{"compound": "Zn2InAl3O8", "space_group": "R-3m, No. 166", "system": "Ge_In defect, 1/4 substitution", "method": "HSE", "calculated widest gap near the Fermi level [eV]": 4.304, "calculated gap between filled and empty levels [eV]": 0.000}
{"compound": "ScPdP", "space_group": "Pnma", "system": "(010) surface, 7.6 Å film", "method": "GGA-PBEsol", "electron affinity [eV]": 4.0}